Computed values

Compound & System & Theory & Remark & Result \\
\hline
a 4-atom Ni cluster on TiN(111), with a full layer of NH in the places of the next N & lowest form found, unreacted with the surface & r2SCAN+rVV10 & this method missed its lab check; an idealized termination & Eb = [n E_adatom/slab − E_cluster/slab − (n − 1) E_slab]/n 0.26 eV; reaction energy for cluster(N) → cluster(N−1) + isolated adatom, all adsorbed -0.26 eV; per-atom energy with the bulk metal as zero 1.62 eV; per-atom atomization energy of the supported cluster, to free atoms and the bare surface 3.23 eV \\
supported Ru_3 cluster on bare α-Al2O3(0001) & lowest-lying isomer found, unreacted with the support & r2SCAN+rVV10 & this method missed its lab check; the flat form isn't level & Eb = [n E_adatom/slab − E_cluster/slab − (n − 1) E_slab]/n 1.70 eV; reaction energy for cluster(N) → cluster(N−1) + isolated adatom, all adsorbed 2.71 eV; per-atom energy with the bulk metal as zero 3.12 eV; per-atom atomization energy of the supported cluster, to free atoms and the bare surface 3.55 eV \\
Ir cluster with 5 atoms on Ru(0001) & lowest-lying isomer found, unreacted with the support & RPBE & the same calculation in r2SCAN+rVV10 missed its lab check; a larger cell may hold a lower, longer shape & Eb = [n E_adatom/slab − E_cluster/slab − (n − 1) E_slab]/n 0.43 eV; reaction energy for cluster(N) → cluster(N−1) + isolated adatom, all adsorbed 0.76 eV; per-atom energy with the bulk metal as zero 0.67 eV; per-atom atomization energy of the supported cluster, to free atoms and the bare surface 5.86 eV; E_frag (3 + 2 atoms, fragments adsorbed) 0.96 eV \\
a 5-atom Au cluster on monolayer WSe2 & lowest form found, unreacted with the surface & rev-vdW-DF2 & the same calculation in r2SCAN+rVV10 missed its lab check & Eb = [n E_adatom/slab − E_cluster/slab − (n − 1) E_slab]/n 1.20 eV; reaction energy for cluster(N) → cluster(N−1) + isolated adatom, all adsorbed 1.19 eV; per-atom energy with the bulk metal as zero 1.31 eV; per-atom atomization energy of the supported cluster, to free atoms and the bare surface 2.06 eV; E_frag (3 + 2 atoms, fragments adsorbed) 1.28 eV \\
a 3-atom Ag cluster on Ta(110) & lowest form found, unreacted with the surface & r2SCAN+rVV10 & this method missed its lab check & Eb = [n E_adatom/slab − E_cluster/slab − (n − 1) E_slab]/n 0.01 eV; reaction energy for cluster(N) → cluster(N−1) + isolated adatom, all adsorbed 0.04 eV; per-atom energy with the bulk metal as zero -0.30 eV; per-atom atomization energy of the supported cluster, to free atoms and the bare surface 3.47 eV \\
4-atom Ru cluster on the bare GaN(10-10) surface & lowest-lying isomer found, unreacted with the support & rev-vdW-DF2 & the same calculation in r2SCAN+rVV10 missed its lab check; a larger cell may hold a lower, longer shape & Eb = [n E_adatom/slab − E_cluster/slab − (n − 1) E_slab]/n 1.61 eV; reaction energy for cluster(N) → cluster(N−1) + isolated adatom, all adsorbed 2.96 eV; per-atom energy with the bulk metal as zero 2.24 eV; per-atom atomization energy of the supported cluster, to free atoms and the bare surface 4.92 eV; E_frag (2 + 2 atoms, fragments adsorbed) 1.43 eV \\
Ni_4 cluster adsorbed on a freestanding MoS2 monolayer with a top-side S vacancy concentration of 1/16 & lowest-lying isomer found, unreacted with the support & HSE06+D3(BJ)//r2SCAN+rVV10 & the same calculation in r2SCAN+rVV10 missed its lab check; each separated part has a vacancy of its own & Eb = [n E_adatom/slab − E_cluster/slab − (n − 1) E_slab]/n -0.72 eV; E_frag (2 + 2 atoms, fragments adsorbed) 0.47 eV \\
Mo cluster with 3 atoms on Cu(111) & lowest-lying isomer found, unreacted with the support & RPBE & the same calculation in r2SCAN+rVV10 missed its lab check & Eb = [n E_adatom/slab − E_cluster/slab − (n − 1) E_slab]/n 1.60 eV; reaction energy for cluster(N) → cluster(N−1) + isolated adatom, all adsorbed 2.13 eV; per-atom energy with the bulk metal as zero 2.01 eV; per-atom atomization energy of the supported cluster, to free atoms and the bare surface 3.64 eV \\
Ta cluster with 4 atoms on Al(111) & lowest-lying isomer found, unreacted with the support & RPBE & the same calculation in r2SCAN+rVV10 missed its lab check; rests on an intact structure that is metastable against reacting with the surface & Eb = [n E_adatom/slab − E_cluster/slab − (n − 1) E_slab]/n 1.68 eV; reaction energy for cluster(N) → cluster(N−1) + isolated adatom, all adsorbed 1.81 eV; per-atom energy with the bulk metal as zero 1.78 eV; per-atom atomization energy of the supported cluster, to free atoms and the bare surface 5.69 eV \\
Ir_2/Si(100)-p(2×2), clean, asymmetric dimers & most stable isomer identified, with any surface reaction & r2SCAN+rVV10 & this method missed its lab check; an atom lies within the surface; may include a change of the surface itself; it reacts with the surface, and a lower structure may well be missing; the program warned about an electronic state & Eb = [n E_adatom/slab − E_cluster/slab − (n − 1) E_slab]/n 0.52 eV \\
Pt_4/W2N(001), tetragonal β-Mo2N prototype, unterminated & lowest-lying isomer found, unreacted with the support & r2SCAN+rVV10 & this method missed its lab check; rests on an intact structure that is metastable against reacting with the surface; the slab's magnetism may be an artefact; the surface is metastable, as it has a lower form & Eb = [n E_adatom/slab − E_cluster/slab − (n − 1) E_slab]/n -0.16 eV; reaction energy for cluster(N) → cluster(N−1) + isolated adatom, all adsorbed 0.20 eV; per-atom energy with the bulk metal as zero -0.32 eV; per-atom atomization energy of the supported cluster, to free atoms and the bare surface 6.43 eV; E_frag (2 + 2 atoms, fragments adsorbed) 2.03 eV \\
Zn_4 on clean monoclinic HfO2(-111) & lowest-lying isomer found, unreacted with the support & rev-vdW-DF2 & the same calculation in r2SCAN+rVV10 missed its lab check & Eb = [n E_adatom/slab − E_cluster/slab − (n − 1) E_slab]/n 0.14 eV; reaction energy for cluster(N) → cluster(N−1) + isolated adatom, all adsorbed 0.22 eV; per-atom energy with the bulk metal as zero 0.71 eV; per-atom atomization energy of the supported cluster, to free atoms and the bare surface 0.39 eV; E_frag (2 + 2 atoms, fragments adsorbed) 0.44 eV \\
supported Bi_3 cluster on bare θ-TaN(0001), Ta-terminated & lowest-lying isomer found, unreacted with the support & DFT (PBEsol) & the same calculation in r2SCAN+rVV10 missed its lab check & Eb = [n E_adatom/slab − E_cluster/slab − (n − 1) E_slab]/n -0.09 eV; reaction energy for cluster(N) → cluster(N−1) + isolated adatom, all adsorbed 0.09 eV; per-atom atomization energy of the supported cluster, to free atoms and the bare surface 4.87 eV \\
Cu_4 on clean monoclinic ZrO2(-111) & lowest-lying isomer found, unreacted with the support & rev-vdW-DF2 & the same calculation in r2SCAN+rVV10 missed its lab check & Eb = [n E_adatom/slab − E_cluster/slab − (n − 1) E_slab]/n 1.11 eV; reaction energy for cluster(N) → cluster(N−1) + isolated adatom, all adsorbed 1.80 eV; per-atom energy with the bulk metal as zero 1.24 eV; per-atom atomization energy of the supported cluster, to free atoms and the bare surface 2.36 eV; E_frag (2 + 2 atoms, fragments adsorbed) 0.82 eV \\
supported Ti cluster of 2 atoms on α-SiO2(101) (cristobalite) with 4.9 single SiOH/nm² & lowest-lying isomer found, unreacted with the support & HSE06+D3(BJ)//r2SCAN+rVV10 & the same calculation in r2SCAN+rVV10 missed its lab check; may include a change of the surface itself; an atom lies within the surface; rests on an intact structure that is metastable against reacting with the surface; the flat form isn't level & Eb = [n E_adatom/slab − E_cluster/slab − (n − 1) E_slab]/n 1.12 eV; reaction energy for cluster(N) → cluster(N−1) + isolated adatom, all adsorbed 2.23 eV; per-atom atomization energy of the supported cluster, to free atoms and the bare surface 2.12 eV \\
Pt cluster with 6 atoms on Ag(111) & lowest-lying isomer found, unreacted with the support & DFT (PBEsol) & the same calculation in r2SCAN+rVV10 missed its lab check & Eb = [n E_adatom/slab − E_cluster/slab − (n − 1) E_slab]/n 1.03 eV; per-atom energy with the bulk metal as zero 1.14 eV; E_frag (3 + 3 atoms, fragments adsorbed) 2.52 eV \\
4-atom Cu cluster on β-Si3N4(10-10) with 4.5 NH2 and 4.5 NH per nm² & lowest-lying isomer found, unreacted with the support & rev-vdW-DF2 & the same calculation in r2SCAN+rVV10 missed its lab check; may include a change of the surface itself & Eb = [n E_adatom/slab − E_cluster/slab − (n − 1) E_slab]/n 1.21 eV; reaction energy for cluster(N) → cluster(N−1) + isolated adatom, all adsorbed 1.81 eV; per-atom energy with the bulk metal as zero 1.36 eV; per-atom atomization energy of the supported cluster, to free atoms and the bare surface 2.23 eV; E_frag (2 + 2 atoms, fragments adsorbed) 0.84 eV \\
a 6-atom Cu cluster on bare AlN(10-10) & lowest form found, unreacted with the surface & HSE06+D3(BJ)//r2SCAN+rVV10 & the same calculation in r2SCAN+rVV10 missed its lab check; the flat form isn't level & Eb = [n E_adatom/slab − E_cluster/slab − (n − 1) E_slab]/n 0.68 eV; per-atom atomization energy of the supported cluster, to free atoms and the bare surface 2.86 eV; E_frag (4 + 2 atoms, fragments adsorbed) 0.84 eV \\
a 2-atom Ir cluster on monolayer 1T-SnS2 & lowest form found, including any reaction with the surface & DFT (PBEsol) & the same calculation in r2SCAN+rVV10 missed its lab check; it reacts with the surface, and a lower structure may well be missing & Eb = [n E_adatom/slab − E_cluster/slab − (n − 1) E_slab]/n 0.80 eV; per-atom energy with the bulk metal as zero 0.81 eV; per-atom atomization energy of the supported cluster, to free atoms and the bare surface 7.57 eV \\
4-atom Sn cluster on the bare MgO(100) surface & lowest-lying isomer found, unreacted with the support & HSE06+D3(BJ)//r2SCAN+rVV10 & the same calculation in r2SCAN+rVV10 missed its lab check; the program warned about an electronic state; the flat form isn't level & Eb = [n E_adatom/slab − E_cluster/slab − (n − 1) E_slab]/n 1.30 eV \\
a 5-atom Cu cluster on Pt(111) & lowest form found, unreacted with the surface & RPBE & the same calculation in r2SCAN+rVV10 missed its lab check & Eb = [n E_adatom/slab − E_cluster/slab − (n − 1) E_slab]/n 0.15 eV; reaction energy for cluster(N) → cluster(N−1) + isolated adatom, all adsorbed 0.27 eV; per-atom energy with the bulk metal as zero 0.10 eV; per-atom atomization energy of the supported cluster, to free atoms and the bare surface 2.94 eV; E_frag (3 + 2 atoms, fragments adsorbed) 0.40 eV \\
a 2-atom Pd cluster on graphene & lowest form found, unreacted with the surface & DFT (PBEsol) & the same calculation in r2SCAN+rVV10 missed its lab check & Eb = [n E_adatom/slab − E_cluster/slab − (n − 1) E_slab]/n 0.32 eV; reaction energy for cluster(N) → cluster(N−1) + isolated adatom, all adsorbed 0.65 eV; per-atom energy with the bulk metal as zero 2.58 eV; per-atom atomization energy of the supported cluster, to free atoms and the bare surface 1.86 eV \\
Mo cluster with 5 atoms on Ti(0001) & lowest-lying isomer found, unreacted with the support & RPBE & the same calculation in r2SCAN+rVV10 missed its lab check; the slab's magnetism may be an artefact & Eb = [n E_adatom/slab − E_cluster/slab − (n − 1) E_slab]/n 0.65 eV; per-atom energy with the bulk metal as zero 0.81 eV; per-atom atomization energy of the supported cluster, to free atoms and the bare surface 4.84 eV \\
Mn cluster with 4 atoms on W(110) & lowest-lying isomer found, unreacted with the support & DFT (PBEsol) & the same calculation in r2SCAN+rVV10 missed its lab check & Eb = [n E_adatom/slab − E_cluster/slab − (n − 1) E_slab]/n 0.27 eV; reaction energy for cluster(N) → cluster(N−1) + isolated adatom, all adsorbed 0.33 eV; per-atom atomization energy of the supported cluster, to free atoms and the bare surface 4.18 eV; E_frag (2 + 2 atoms, fragments adsorbed) 0.41 eV \\